First-principles data

| Crystal | Symmetry | System | Functional | Remark | Result |
|---|---|---|---|---|---|
| carborundum | P63mc, No. 186 | (6,2) DSSF on (0001), 4H polytype, Zhdanov numbers counted towards the Si face, under 3% tensile strain along the plane's normal, counting the work against that constant stress | LDA on r2SCAN geometries | not checked against measurements | fault energy per unit area 40.0 mJ/m² |
| polar Pca2₁ Hf0.5Zr0.5O2 containing Ga on 6.25% of cation sites together with compensating O-site vacancies on 1.56% of O sites | - | (111) film at +2% biaxial strain, one quasi-random Hf15Zr15Ga2O63 cell, single domain, axis 1 the long one and 3 along the polarization as counted from fluorite | DFT-LDA | not checked against measurements | stiffness coefficient C44 73 GPa; stiffness coefficient C55 58 GPa; stiffness coefficient C66 103 GPa |
| an O vacancy in amorphous Ga2O3 | - | 180-atom sample no. 4, Fermi level at the conduction band minimum, against ½O2 | r2SCAN meta-GGA | a learned potential made the glass; not checked against measurements; corrected for the glass's own relaxation | site-minimum formation energy, charge +2 3.23 eV |
| HBr adsorbed on bare In0.5Ga0.5As(110) | - | coverage 0.69 per nm², intact | r2SCAN+rVV10 | this method missed its lab check; the alloy is an ordered stand-in; at best metastable, as a reacted form is lower in r2SCAN+rVV10 | adsorption energy, defined as E(adsorbate/surface) − E(surface) − E(free adsorbate) -0.43 eV |
| H-passivated Si(111) (initially one H per top-layer Si) with HCl added at a coverage of 3.5 nm⁻² | - | recoil ejection of SiCl3 from the surface, kick along the outward normal to the group SiCl3 as a whole, which has 1 Si-Si bond to the surface and whose Si lies 1.10 Å below the highest atom, 1.15 nm² cell at 0 K | r2SCAN meta-GGA | - | length of its Si-Si bond to the surface (before the kick) 2.35 Å; mean Si-Cl bond length within the group (before the kick) 2.04 Å; initial net Bader charge of the group -0.31 e |
| neutral Na atom interacting with a neutral Zn atom in vacuum | - | lowest electronic state found, head-on collision, by centre-of-mass energy | scalar-relativistic PBE0 | not checked against measurements | turning-point distance for a collision energy of 1 eV 2.171 Å; turning-point distance for a collision energy of 3 eV 1.829 Å; turning-point distance for a collision energy of 10 eV 1.430 Å; turning-point distance for a collision energy of 30 eV 1.132 Å; turning-point distance for a collision energy of 100 eV 0.873 Å; turning-point distance for a collision energy of 300 eV 0.646 Å |
| zirconium-doped wurtzite Al0.75Sc0.25N (6.25% of the cation sites) with 2.08% compensating cation vacancies | - | (0001) film at +3% biaxial strain, one quasi-random Al32Sc12Zr3N48 cell | r2SCAN+rVV10 | this method missed its lab check | high-frequency relative permittivity ε∞ perpendicular to c 5.11; high-frequency dielectric constant parallel to the c axis 5.48 |
| solution-phase equilibrium [P(OH)4]⁺ ⇄ [PO(OH)3] + H⁺ (solvent: water) | - | - | ωB97M-V/SMD//B3LYP-D4 with 12 explicit outer waters plus a DLPNO-CCSD(T) correction found without them | the same calculation in ωB97M-V/SMD missed its lab check; the method's mean absolute error on like measurements is 1.9 log units; a structure keeps a stray imaginary mode; a species often fell apart among outer waters | pK_a at 25 °C -0.3 |
| reaction 11 Al(C2H5)3(g) + 2 Ta(CH3)3Cl2(g) → Ta2Al(s) + 6 Al(C2H5)2(CH3)(g) + 4 Al(C2H5)2Cl(g) + 13/2 C2H4(g) + 13/2 C2H6(g) | - | - | RPBE//rev-vdW-DF2 | this method missed its lab check, putting depositions too far uphill | electronic contribution to the reaction energy -3.72 eV; Gibbs free energy of reaction at 200 °C and 1 bar partial pressure of each gas -10.57 eV; Gibbs free energy of reaction at 300 °C and 1 bar partial pressure of each gas -11.92 eV; Gibbs free energy of reaction at 400 °C and 1 bar partial pressure of each gas -13.24 eV |
| β-Si3N4(0001) with 6.0 F and 6.0 NH per nm², after replacing 2.0 N per nm² by 3 F each | - | reaction N(surface) + 3 HF(g) → 3 F(surface) + NH3(g), 1.50 nm² cell | r2SCAN+rVV10 | not checked against measurements; a rebuilt layer, which a real surface needn't reach | mean energy of reaction for building up this coverage from zero -2.67 eV; average reaction energy from 1.3 per nm² to this coverage -3.13 eV |
| gaseous PH(CF3) | - | name: hydrido(trifluoromethyl)phosphorus | ωB97X-D3(BJ) | - | zero-point energy 0.608 eV; smallest harmonic wavenumber 201 1/cm; highest harmonic frequency 2450 1/cm |
| HfO2 | Pca21 | B migration by the interstitial mechanism, path: the lowest for long-range travel along one line, charge +3 | r2SCAN meta-GGA | a rival form or path lies close; not checked against measurements | lowest eigenvalue of the saddle-point elastic dipole tensor relative to the orientation-averaged ground state (positive for lattice expansion) -9.6 eV; middle principal value of the elastic dipole difference between the transition state and the orientational average of the ground state, positive for expansion 0.3 eV; largest principal value of the saddle-point elastic dipole tensor relative to the orientationally averaged ground-state dipole tensor (positive for lattice expansion) 5.3 eV |
| gaseous Al(C5Me5)Me | - | name: methyl(pentamethylcyclopentadienyl)aluminium | binary-encounter-Bethe (BEB) theory on Hartree-Fock orbitals with an ωB97M-V threshold | not checked against measurements | total electron-impact ionization cross section at 8 eV 0.953 Å²; total electron-impact ionization cross section at 10 eV 2.17 Å²; total electron-impact ionization cross section at 12 eV 3.53 Å²; total electron-impact ionization cross section at 15 eV 5.95 Å²; total electron-impact ionization cross section at 20 eV 12.3 Å²; total electron-impact ionization cross section at 30 eV 21.6 Å² |
| bare W(110) | - | tetrakis(dimethylamido)hafnium adsorbed on a full inhibitor layer of trimethylamine (bound by NMe3 → C3H8N* + ½ H2; 3.4 per nm²), less one molecule per cell,, 1.48 nm² cell | transition-state theory on r2SCAN+rVV10 | not checked against measurements; with estimated vibrations | Arrhenius desorption activation energy of the intact molecule at 250 °C 0.79 eV; log10(ν_des / s⁻¹) for desorption of the intact molecule at 250 °C 19.1; log10[k_des,mol (s⁻¹)] at 150 °C 9.7; log10[k_des,mol (s⁻¹)] at 250 °C 11.5; log10[k_des,mol (s⁻¹)] at 350 °C 12.7 |
| InGaZnO4 | P2/m | vacancy of O next to a vacancy of Zn, with its cations ordered, in its lowest form at each charge | HSE06 hybrid DFT | not checked against measurements | V_rel (q = 0) 0.1 Å^3; strain derivative of the formation energy in charge state 0 under tensile biaxial strain in the (001) plane -117 meV/%; strain coefficient of the formation energy for uniaxial stress along [100], tension positive, charge state q = 0 -77 meV/% |
| elementary step CH* -> C* + H* on the Mo(111) surface | - | - | harmonic transition-state theory on optB88-vdW//rev-vdW-DF2 | the same calculation in rev-vdW-DF2 missed its lab check on barriers | log₁₀ of the forward rate constant kf (s⁻¹) at 200 °C 5.6; log₁₀ of the forward rate constant kf (s⁻¹) at 300 °C 7.0; log₁₀ of the forward rate constant kf (s⁻¹) at 400 °C 7.9; log10 of the reverse rate coefficient in s⁻¹ per surface site at 300 °C, for unit coverages of the reacting species 6.4 |